Calculated properties

[r2SCAN] MgCdTeSe (space group R3m) (remark: signs depend on the cell's orientation): second-harmonic coefficient (d33) = -26.9 pm/V, second-harmonic coefficient (d22) = 15.6 pm/V, second-harmonic coefficient (d31) = 4.44 pm/V
[HSE06+SOC] Zn(AsF6)F (space group Imma), holes: highest power factor over relaxation time (300 K) = 8.4 ×10¹⁰ W/(m K² s), highest power factor over relaxation time (600 K) = 17 ×10¹⁰ W/(m K² s), highest power factor over relaxation time (900 K) = 21 ×10¹⁰ W/(m K² s)